TASK run on near-interfacial N atom occupying one Si site in a stack of SiO2 on the polar planes of 4H-SiC, SiO2 on carbon-face (000-1) 4H-SiC, site in the SiC 0.6 Å away from interface 2, with 4 nearest-neighbour C (remark: one site in one model; includes a wider rearrangement of the stack; the same calculation in HSE06 missed its lab check) finished: transition level above valence band of 4H-SiC (+1/0) = 1.68 eV, transition level above valence band of 4H-SiC (0/-1) = 2.15 eV